Computed values

According to r2SCAN, a neutral Cu vacancy in BaCu2In (R-3m) (32-atom cell) has a mean outward relaxation of the nearest neighbours around the defect of 0.013 angstrom and a maximum host-atom displacement Δr_max of 0.176 angstrom.
According to PBEsol+D3(BJ), neutral antisite Ga on the P sublattice (site 4 of 4) in Al6 As3 Ga1 P4 (#160) (supercell size: 42 atoms) (remark: doubtful: the moment doesn't fit the electron count, so bands are partly filled on this k-mesh) has a calculated widest gap in the density of states around EF of 0.395 eV and a calculated HOMO-LUMO gap of 0.000 eV.
At the PBEsol level, neutral antisite S on the Se sublattice (next to 2 Cu and 2 In) in Cu2 In1 S1 Se2 (#9) (supercell size: 36 atoms) shows a DOS within ~0.4 eV of EF of 0.462 states/eV per atom.
At the r²SCAN+D3(BJ)-ATM level, In1 N1 Sc2 (0 0 1) (#63) (11.2 Å thin film) shows a DOS within ~0.2 eV of EF of 0.548 states/eV per atom.
At the r2SCAN level, As2 Ba4 Se1 (#227) (remark: doubtful) shows a directionally averaged hole effective mass (harmonic mean) of 1.766 m_0.
According to PBEsol, Sr2WO4 (Fmmm) has a cell volume per atom of 14.0 A^3/atom.
According to r²SCAN+SOC, a neutral As vacancy in La8As3P3N (R-3m) (30-atom cell, from the pure elements) (remark: doubtful: it includes the strain energy of another functional's geometry) has a formation enthalpy of 3.64 eV.
At the PBEsol level, Ba1 Mn1 P2 Rh1 (1 0 0) (#119) (5.9 Å thin film) shows a ⟨dNN⟩ of 2.445 angstrom, a z_max − z_min of the slab's atomic positions of 4.137 angstrom and a minimum atomic pair distance r_min of 2.211 angstrom.
At the PET-OMat-S (machine-learned potential) level, a neutral Ge monovacancy in Ba1 Ge1 Pd3 (#74) (pure-element reservoirs, 30-atom supercell) shows a formation enthalpy of 2.63 eV.
At the MACE-MPA-0 (machine-learned potential) level, a neutral C monovacancy (next to 6 Ta) in C4 Nb3 Ta3 W2 (#156) (pure-element reservoirs, 48-atom supercell) shows a formation enthalpy of 2.58 eV.
At the r2SCAN level, Al4 Si1 (1 0 1) (#87) (13.5 Å thin film) shows a calculated electronic band gap of 0.00 eV.
According to r2SCAN, Ni8 Rh1 Ta2 (#2) has a cell volume per atom of 11.9 A^3/atom.
At the N12 level, Fe3 Si1 Zr2 (#194) shows a DOS within ~0.4 eV of EF of 0.763 states/eV per atom, a spin polarisation near the Fermi level of -18.45 % and a maximum spin magnetic moment on a single atom of 1.626 μ_B.
At the HSE06 level, Lu1 Po2 Tl1 (11-20) (#166) (8.8 Å thin film) shows a ⟨dNN⟩ of 3.110 angstrom, a z_max − z_min of the slab's atomic positions of 7.269 angstrom and a minimum atomic pair distance r_min of 2.980 angstrom.
At the PET-MAD-S 1.6 (machine-learned potential) level, a neutral Cu vacancy in AuCu2Sn3 (R-3c) (24-atom cell, from the pure elements) shows a formation enthalpy of 0.42 eV.
At the r2SCAN level, La1 Zn4 (1 1 0) (#63) (15.9 Å thin film) shows a ⟨dNN⟩ of 2.643 angstrom, a z_max − z_min of the slab's atomic positions of 13.98 angstrom and a minimum atomic pair distance r_min of 2.458 angstrom.